{"formula": "rutile TiO₂ with 1 substitutional Zn_Ti and 1 interstitial Zn in 16 formula units", "case": "lowest-energy configuration found, relaxed to zero stress, space group Cm", "xc": "DFT-PBEsol", "remark": "not checked against measurements; the rutile cell can't hold a distortion that may lower it", "lowest zone-centre optical mode frequency (49-atom cell, LO–TO splitting neglected) [cm-1]": 64, "max. optical phonon freq. at Γ (49-atom cell, no NAC) [cm-1]": 808}
{"formula": "amorphous Ga-Zn oxide (Ga:Zn = 2:1)", "case": "O atom (bonded to 3 Ga; 3.95 Å from the defect) at interstitial H (charge +1; as a hydroxyl; nearest metals Ga at 2.2 Å, Ga at 2.4 Å, Ga at 2.6 Å, Ga at 3.1 Å and Zn at 3.3 Å)", "xc": "DFT (r2SCAN)", "remark": "not checked against measurements; a learned potential made the glass; without the cell's charged background, about 0.2 eV higher per unit of positive charge; with the core hole its sign may differ", "initial-state O 1s core-level binding energy shift relative to the O average in the defect-free film [eV]": 0.04, "defect-induced initial-state shift in the O 1s binding energy of the same atom [eV]": 0.05}
{"formula": "(0001)-oriented β-Si₃N₄ with 6.0 NH₂ and 6.0 NH surface species per nm²", "case": "band of the wag of NH2 bonded to Hf and Si (mixed with the rock of NH2 bonded to Si; the 3rd highest in wavenumber of 4 such; one mode per cell) at the reacting site after the step N-H* + HfBr4 → N-HfBr3* + HBr, supercell cross-section 1.5 nm²", "xc": "r2SCAN+rVV10", "remark": "not checked against measurements; the product may have lower forms", "per-cell infrared absorption intensity for light polarized normal to the surface [km/mol]": 32}
{"formula": "reaction of H₃PO₄(aq) with the low-k SiOCH model cluster Si(OSiH₃)(OH)₂-CH₃ that cleaves the Si–C bond", "case": "direct mechanism with no adduct intermediate, 3 additional explicit waters, etchant concentration 1 mol/L", "xc": "ωB97M-V/SMD//B3LYP-D4", "remark": "this method missed its lab check", "ΔE_elec of the reactant complex vs. separated reactants [kJ mol⁻¹]": -54.8, "TS ΔE_el vs. isolated reactants (Si-O forming, Si-C breaking, 3 H transfers) [kJ mol⁻¹]": 117.7, "electronic energy of the exit-channel complex relative to the separated-reactant asymptote [kJ mol⁻¹]": -134.7}
{"formula": "Ni", "sg": "Fm3̄m", "xc": "DFT-PBEsol", "remark": "not checked against measurements", "area-normalized bulk ballistic conductance G_bal/A along [101̄] at room temperature [×10¹⁵ S/m²]": 1.90}
{"formula": "amorphous In-Ga-Zn-O (In:Ga:Zn = 2:1:3)", "case": "O atom (bonded to 2 In and 2 Zn; 3.25 Å from the defect) at an O vacancy (charge +2; the missing O was bonded to 1 In, 1 Ga and 2 Zn; nearest metals Zn at 2.2 Å, Ga at 2.3 Å, Zn at 2.4 Å, In at 2.6 Å and Zn at 3.4 Å)", "xc": "DFT (r2SCAN)", "remark": "not checked against measurements; a learned potential made the glass; without the cell's charged background, about 0.2 eV higher per unit of positive charge; with the core hole its sign may differ", "initial-state O 1s core-level binding energy shift relative to the O average in the defect-free film [eV]": 0.10, "defect-induced initial-state shift in the O 1s binding energy of the same atom [eV]": 0.35}
{"formula": "otherwise clean Si(001)-2×1", "case": "band of the bend of CH bonded to three Si (2 modes per cell) at the reacting site before the step Cl* + H* → HCl(g) (at the two atoms of one dimer (Si-Cl and C-H)), 2.4 nm² cell", "xc": "DFT-PBEsol", "remark": "not checked against measurements", "per-cell infrared absorption intensity for light polarized normal to the surface [km/mol]": 4.5}
{"formula": "amorphous In-Ga-Zn-O (In:Ga:Zn = 4:1:1)", "case": "H atom (neighbours In at 1.95 Å (which has 5 O), In at 2.03 Å (5 O); nearest O at 2.72 and 2.76 Å) at an O vacancy holding two H (charge +2; as one H on metal and a hydroxyl; the missing O was bonded to 4 In; nearest metals In at 2.1 Å, In at 2.3 Å, In at 2.5 Å, In at 2.6 Å and Ga at 3.3 Å)", "xc": "HSE06 on r2SCAN geometries", "remark": "such values missed their lab check, which had only other elements; a learned potential made the glass", "²H NMR quadrupolar coupling parameter C_Q [MHz]": -0.027, "asymmetry parameter of the nuclear quadrupole interaction": 0.65}
{"formula": "oxygen vacancy near the a-La₂O₃/a-HfO₂ interface", "case": "0.5 Å into the amorphous La2O3 from interface 1, total charge 0, reaction: the O vacancy + H2 → 2 H on its cations", "xc": "HISS", "remark": "one path at one site in one model; the start was held apart, and is no minimum; the H2 is bound to the site; not checked against measurements", "reaction energy ΔE_r (E_FS − E_IS) [eV]": -2.48}
{"formula": "one Se atom on free-standing graphene with a trivacancy", "xc": "RPBE-D3(0) on r2SCAN+rVV10 geometries", "remark": "r2SCAN+rVV10 missed the one such barrier measured; bonds of the sheet break open; only between two bound sites, not for getting free; assumes that the spin changes freely; partly strain, at r2SCAN+rVV10's lattice constant", "penetration barrier through the sheet from the landing site [eV]": 1.48}
{"formula": "Ge substituting for Al at the (211) twin boundary in θ-CuAl2", "case": "substituting for Al 0.7 Å from the boundary plane, one solute atom per 0.74 nm²", "xc": "DFT (r2SCAN)", "remark": "not checked against measurements", "segregation energy relative to a substitutional site in bulk CuAl₂ (negative = favorable segregation) [eV]": -0.02}
{"formula": "an O vacancy with added 2 H near the interface of Si4O5N2 on Si(001)", "case": "0.6 Å into the Si from interface 2", "xc": "HISS", "remark": "one site in one model; a nearby site is lower; a lower state of another sort isn't counted; the same calculation in HSE06 missed its lab check", "thermodynamic transition level ε(+2/0) relative to the Si valence band maximum [eV]": 0.00}
{"formula": "CuCl2(001)", "case": "reaction Cu* + 2 Cl* + Hdmae(g) → Cu vacancy + CuCl(dmae)(g) + HCl(g) (dmae = 2-dimethylaminoethoxide) at a top Cu atom (originally bonded to 4 Cl), 1.67 nm² cell", "xc": "RPBE//r2SCAN+rVV10", "remark": "r2SCAN+rVV10 missed its lab check on which materials etch; a lower magnetic state may exist; its electronic state is in doubt", "overall reaction energy per removed atom [eV]": 1.40}
{"formula": "amorphous In-Zn oxide (In:Zn = 1:1)", "case": "In atom (neighbours O at 2.13, 2.19, 2.20, 2.23 and 2.26 Å; H at 1.95 Å; nearest metal Zn at 3.07 Å; 1.95 Å from the defect) at an O vacancy holding one H (charge -1; as H on metal; the missing O was bonded to 3 In; nearest metals In at 2.1 Å, In at 2.2 Å, In at 2.3 Å, Zn at 3.1 Å and Zn at 3.2 Å)", "xc": "HSE06 ΔSCF on r2SCAN geometries", "remark": "not checked against measurements; a learned potential made the glass; it may ionize in a larger cell; metals trap two of the electrons, and in HSE06 such forms are almost never as stable as charge +1; without the cell's charged background, about 0.2 eV higher per unit of positive charge", "ΔE_B(In 3d) with respect to the pristine-film In average [eV]": -0.10}
{"formula": "hydroxylated monoclinic HfO2(-111), with 2.3 terminal OH and 2.3 bridging OH per nm²", "case": "loss peak (mostly the O-H stretch of hydrogen-bonded OH bonded to two Hf) in the infrared difference spectrum (after less before, reacting groups only, field normal to the surface, 20 cm-1 line width) of the step O-H* + RuCp2 → O-Ru(C5H5)* + CpH, 1.3 nm² cell", "xc": "r2SCAN+rVV10", "remark": "such values missed their lab check in r2SCAN+rVV10; the product may have lower forms", "harmonic vibrational wavenumber ν̃ [cm-1]": 3128}
{"formula": "pristine amorphous InGaZnO₄ surface", "case": "etch step *In + *OH + HF(g) → *In-F + H2O(g) (HF turning OH into H2O, with its F going to In; once the site has reacted with 1 HF), 1.16 nm^2 surface supercell", "xc": "rev-vdW-DF2//r2SCAN+rVV10", "remark": "not checked against measurements; a higher saddle may lie on the way; one patch of a glass that a learned potential made", "overall energy barrier, desorption included (largest energy rise from any state to any later state) [eV]": 0.39}
{"formula": "unsupported 5-cation-layer Hf₀.₅Zr₀.₅O₂ (001) slab cleaved from the antipolar Pbca phase", "case": "bare slab with cations ordered in alternating Hf and Zr planes, Miller indices for a 10.0 × 5.2 × 5.1 Å cell", "xc": "PBEsol on r2SCAN+rVV10 geometries", "remark": "not checked against measurements; it may have no barrier to the lower form; only metastable", "specific surface energy (mean of both faces) [J/m2]": 1.77, "ΔE vs. bulk monoclinic (P21/c) [meV per cation]": 622.7, "size of the vacuum-level shift from one face to the other [eV]": 0.00}
{"formula": "(111) surface of germanium with every outermost atom terminated by a single hydrogen atom", "case": "etch step (*Ge)GeH3 + H2O(g) → *GeH + GeH3(OH)(g) (H2O breaking the last Ge-Ge back bond), supercell cross-section 1.25 nm²", "xc": "HSE06-D3(BJ)//r2SCAN+rVV10 with a CCSD(T) cluster correction", "remark": "r2SCAN+rVV10 missed its lab check on barriers", "forward barrier from the adsorbed state [eV]": 1.82, "transition-state energy relative to the separated reactants [eV]": 1.71, "E_a,rev (from adsorbed products) [eV]": 1.40, "overall activation energy (maximum energy rise from any state to any later state, desorption included) [eV]": 1.82}
{"formula": "InMe3 adsorbed on α-quartz SiO2(0001) with 9.7 F per nm²", "case": "associative (non-dissociative) adsorption at 0.70 nm⁻²", "xc": "r2SCAN+rVV10", "nearest nonbonded approach of adsorbate In to surface F [Å]": 2.80}
{"formula": "β-Ga₂O₃", "sg": "C2/m", "case": "Zr on the Ga site paired with interstitial O, lowest-energy configuration for each charge state", "xc": "hybrid DFT (HSE06)", "remark": "the pair may not be bound; the supercell may bias an open shell's anisotropy; not checked against measurements", "P_min (q = +2, E_F at VBM), lowest principal value of the elastic dipole tensor P_ij (P > 0 for expansion) [eV]": 14.3, "middle eigenvalue of the elastic dipole tensor, charge state +2, E_F at the valence band maximum (positive for lattice expansion) [eV]": 19.0, "highest principal component of the elastic dipole tensor, P_max (charge state +2, Fermi level at the valence band maximum, positive for expansion of the host) [eV]": 22.7}
{"formula": "amorphous In-Ga oxide (In:Ga = 1:5)", "case": "O atom (bonded to 3 Ga; 2.95 Å from the defect) at an O vacancy with two H 4.2 and 7.2 Å away (charge +2; as one H on metal and a hydroxyl; the missing O was bonded to 3 Ga; the metals nearest to the vacant site are Ga at 1.9 Å, Ga at 2.2 Å, Ga at 2.3 Å, Ga at 3.0 Å and Ga at 3.0 Å)", "xc": "DFT (r2SCAN)", "remark": "not checked against measurements; a learned potential made the glass; without the cell's charged background, about 0.2 eV higher per unit of positive charge; with the core hole its sign may differ", "initial-state O 1s core-level binding energy shift relative to the O average in the defect-free film [eV]": 0.16, "defect-induced initial-state shift in the O 1s binding energy of the same atom [eV]": -0.20}
{"formula": "BiSbTe3", "sg": "P2/m", "case": "Nb on Bi's site, an ordered alloy", "xc": "hybrid DFT (HSE06)", "d_NN(Nb–Te) at q = -1 [Å]": 2.86, "Nb displacement from the ideal lattice site, charge state -1 [Å]": 0.20}
{"formula": "interstitial O atom in the vicinity of the a-Al₂O₃/a-In₃GaZn₂O₈ interface", "case": "d = 1.4 Å from interface 2 (a-Al₂O₃ side), Al_1O_2 neighbour shell at q = +2, Al_3In_1 at q = -2", "xc": "hybrid DFT (HSE06)", "remark": "one site in one model", "total spin magnetic moment (q = +1) [μ_B]": 1, "shortest interatomic distance from the O atom to a bonded neighbor, O, charge state +1 [Å]": 1.308, "q_IAO(O), charge state +1 [e]": -0.17, "largest atomic Hirshfeld spin population, on O, charge state +1 [μ_B]": 0.48}
{"formula": "W on Hf's site near the interface of monoclinic HfO2(001) on amorphous SiO2", "case": "1.1 Å into the monoclinic HfO2 from interface 2, at a site bonded to 7 O", "xc": "hybrid DFT (HSE06)", "remark": "one site in one model", "total spin magnetic moment (q = -1) [μ_B]": 3, "closest-neighbor bond length of the W atom, to O, charge state -1 [Å]": 1.961, "q_IAO(W), charge state -1 [e]": 1.33, "largest atomic Hirshfeld spin population, on W, charge state -1 [μ_B]": 2.30}